DFT results

transition-state theory on r2SCAN+rVV10 run on bare cubic TaN(100), distorted, reaction [C2H3O2]* + Ta(NMe2)5 → NMe2* + [C2H3O2]Ta(NMe2)4* (Ta(NMe2)5 = pentakis(dimethylamido)tantalum) at a full inhibitor layer of acetic acid (bound by AcOH → C2H3O2* + ½ H2; 5.2 per nm²), less one molecule per cell,, 1.54 nm² slab cell, gas phase at 10 Pa (remark: not checked against measurements; from a constrained structure, not a true saddle; other bonds change too; the ideal slab's distortion is peculiar to this cell; with estimated vibrations) finished: log₁₀ of the net reaction rate per surface site (s⁻¹) at 150 °C, side reactions ignored = -27.9, log₁₀ of the net reaction rate per surface site (s⁻¹) at 250 °C, side reactions ignored = -23.6, log₁₀ of the net reaction rate per surface site (s⁻¹) at 350 °C, side reactions ignored = -20.7
optB88-vdW//r2SCAN+rVV10 run on OH-terminated a-WO3 (4.1 OH/nm²) as a model for tungsten native oxide, reaction Ru(tmm)(CO)3 → Ru(tmm)(CO)2* + CO (Ru(tmm)(CO)3 = tricarbonyl(trimethylenemethane)ruthenium) at a full inhibitor layer of 3-hexyne (bound by hexyne + H* → C6H11*; 2.7 per nm²), less one molecule per cell,, 1.46 nm² supercell (remark: not checked against measurements; one patch of a glass that a learned potential made) finished: ΔE, separated reactants → adsorbed products = 0.61 eV, overall reaction energy, separated reactants to separated products = 0.64 eV
rev-vdW-DF2//r2SCAN+rVV10 run on bare Ru(0001), reaction Ru(tmm)(CO)3 → C7H5O3Ru* + H* (by C-H scission; Ru(tmm)(CO)3 = tricarbonyl(trimethylenemethane)ruthenium) at a full inhibitor layer of p-toluidine (bound by toluidine → C7H8N* + ½ H2; 1.9 per nm²), 1.57 nm² cell (remark: not checked against measurements; the inhibitors move aside, over an unknown barrier) finished: transition-state level, with the zero of energy at the separated reactants = 0.97 eV, activation barrier from the adsorbed state = 1.40 eV, change in transition-state energy on inhibition, inhibited minus uninhibited, most favourable site on each surface = 4.00 eV
transition-state theory on optB88-vdW//r2SCAN+rVV10 run on amorphous Al2O3 surface with an OH density of 7.2 nm⁻², reaction [C2H3O2]* + MoF6 → F* + [C2H3O2]MoF5* at a full inhibitor layer of acetic acid (bound by AcOH + OH* → C2H3O2* + H2O; 5.4 per nm²), 1.11 nm² slab cell, gas phase at 10 Pa (remark: not checked against measurements; from a constrained structure, not a true saddle; one patch of a glass that a learned potential made; other bonds change too; the constraint may raise the top; the product can fall back, so it assumes a further step that takes 1 s; the reference layer relaxed to a lower form; the slab has a lower form; with estimated vibrations) finished: log₁₀ of the net reaction rate per surface site (s⁻¹) at 250 °C, side reactions ignored = -25.7, log₁₀ of the net reaction rate per surface site (s⁻¹) at 400 °C, side reactions ignored = -23.1, log₁₀ of the net reaction rate per surface site (s⁻¹) at 550 °C, side reactions ignored = -21.5
optB88-vdW//r2SCAN+rVV10 run on bare TiN(100), reaction [C4H9S]* + TiBr4 → Br* + [C4H9S]TiBr3 at a full inhibitor layer of butanethiol (bound by BuSH → C4H9S* + ½ H2; 5.6 per nm²), 1.78 nm² cell (remark: not checked against measurements; other bonds change too; the reference layer relaxed to a lower form) finished: overall reaction energy, separated reactants to separated products = 1.63 eV
transition-state theory on HSE06-D3(BJ)//r2SCAN+rVV10 run on amorphous SiO2 with 4.1 OH per nm², carrying the product of O-H* + CoCp(CO)2 → O-Co(CO)2* + CpH, reaction Co(CO)2* + H2 → Co(CO)(H2)* + CO, 1.45 nm² cell, gas at 10 Pa (remark: not checked against measurements; a lower path may exist; no saddle was found; one patch of a glass that a learned potential made; the precursor's own reaction is doubtful; the slab has a lower form) finished: log10 of the probability of reaction per gas-surface collision at 250 °C = -10.8
rev-vdW-DF2//r2SCAN+rVV10 run on pristine Mo(110), reaction HfCp2Me2 → Hf(C5H5)2Me* + Me* (HfCp2Me2 = bis(cyclopentadienyl)dimethylhafnium), 1.12 nm² supercell (remark: not checked against measurements; other bonds change too) finished: ΔE, separated reactants → adsorbed products = -2.03 eV
transition-state theory on r2SCAN+rVV10 run on pristine Cu(111), SiH3(NSi2H6) adsorbed on a full inhibitor layer of aniline (bound by aniline → C6H6N* + ½ H2; 5.4 per nm²), less one molecule per cell,, 1.48 nm² slab cell, gas phase at 10 Pa (remark: not checked against measurements; with estimated vibrations) finished: lg θeq for molecular adsorption at 250 °C, with no reactions considered = -9.7
r2SCAN+rVV10 run on bare W(110), tetrakis(dimethylamido)hafnium adsorbed on a full inhibitor layer of phenylphosphonic acid (bound by PhPO3H2 → PC6H6O3* + ½ H2; 2.0 per nm²), 1.48 nm² cell (remark: not checked against measurements) finished: ΔE_ads for the molecularly adsorbed state (negative = stable) = -1.03 eV
transition-state theory on r2SCAN+rVV10 run on Si0.5Ge0.5(100) with OH on each dimer's Si and H on its Ge, on alternate sides of the row, tricarbonyl(trimethylenemethane)ruthenium adsorbed, 1.22 nm² slab cell, gas phase at 10 Pa (remark: not checked against measurements; one random arrangement of the alloy) finished: lg θeq for molecular adsorption at 250 °C, with no reactions considered = -8.4
optB88-vdW//r2SCAN+rVV10 run on wurtzite CoO(0001) with 5.7 bridging OH per nm² (a model of cobalt's native oxide), reaction Mo(cht)(CO)3 → Mo(cht)(CO)2* + CO (Mo(cht)(CO)3 = tricarbonyl(cycloheptatriene)molybdenum), 1.40 nm² cell (remark: r2SCAN+rVV10 missed its lab check on barriers; an approximate top, which may be no true saddle; includes a rearrangement of the surface; the adsorbed molecule has a nearly broken bond; the saddle may be that of another motion; this method nearly closes the oxide's gap) finished: activation barrier from the adsorbed state = 0.76 eV
optB88-vdW//r2SCAN+rVV10 run on bare WC(0001), ending in W, reaction RuCp2 → C10H9Ru* + H* (by C-H scission; RuCp2 = bis(cyclopentadienyl)ruthenium), 0.88 nm² cell (remark: r2SCAN+rVV10 missed its lab check on barriers; the saddle may be that of another motion) finished: transition-state level, with the zero of energy at the separated reactants = -1.47 eV
transition-state theory on optB88-vdW//r2SCAN+rVV10 run on bare (001) face of TiSi2 in the C54 structure (Strukturbericht notation), reaction C4H12NSi* → CH3* + C3H9NSi* at a full inhibitor layer of bis(dimethylamino)dimethylsilane (bound by SiMe2(NMe2)2 → SiC4H12N* + C2H6N*; 1.3 per nm²), 1.57 nm² supercell (remark: r2SCAN+rVV10 missed its lab check on layers' densities and losses; faster ways of decomposing weren't searched; the product can fall back, so it assumes a further step that takes 1 s; the products may lie far above their lowest places; the slab has a lower form; with estimated vibrations) finished: log₁₀ of the net reaction rate per surface site (s⁻¹) at 150 °C, side reactions ignored = -5.8, log₁₀ of the net reaction rate per surface site (s⁻¹) at 250 °C, side reactions ignored = -4.8, log₁₀ of the net reaction rate per surface site (s⁻¹) at 350 °C, side reactions ignored = -4.1, log₁₀ of the net reaction rate per surface site (s⁻¹) at 450 °C, side reactions ignored = -3.7
r2SCAN+rVV10 run on amorphous HfO2 surface with an OH density of 6.7 nm⁻², reaction HfCl4 → HfCl3* + Cl* at a full inhibitor layer of 1-hexyne (bound by BuCCH + OH* → C6H9* + H2O; 5.0 per nm²), less one molecule per cell,, 1.19 nm² supercell (remark: not checked against measurements; one patch of a glass that a learned potential made) finished: ΔE, separated reactants → adsorbed products = -1.53 eV
optB88-vdW//r2SCAN+rVV10 run on fully OH-covered 4H-SiC(0001) with one OH on each top Si site, (1-ethyl-1,4-cyclohexadiene)(ethylbenzene)ruthenium adsorbed, 0.98 nm² supercell (remark: not checked against measurements; crowded by its periodic images; on the hexagonally stacked one of this polytype's two terraces) finished: ΔE_ads for the molecularly adsorbed state (negative = stable) = -1.14 eV
transition-state theory on rev-vdW-DF2//r2SCAN+rVV10 run on β-Si3N4(0001) with 6.0 OH and 6.0 NH per nm², carrying the product of O-H* + RuCp2 → O-Ru(C5H5)* + CpH, reaction Ru(C5H5)* + H2 → RuH(C5H5)* + H* (with that H on an atom that held the fragment), 1.50 nm² cell, gas at 10 Pa (remark: not checked against measurements; a higher saddle may lie on the way; an unconfirmed saddle; from a constrained structure, not a true saddle; the product can fall back, so it assumes a further step that takes 1 s; the slab has a lower form) finished: log₁₀ of the net reaction rate per surface site (s⁻¹) at 150 °C, side reactions ignored = -12.2, log₁₀ of the net reaction rate per surface site (s⁻¹) at 250 °C, side reactions ignored = -12.0, log₁₀ of the net reaction rate per surface site (s⁻¹) at 350 °C, side reactions ignored = -11.9, log₁₀ of the net reaction rate per surface site (s⁻¹) at 450 °C, side reactions ignored = -11.8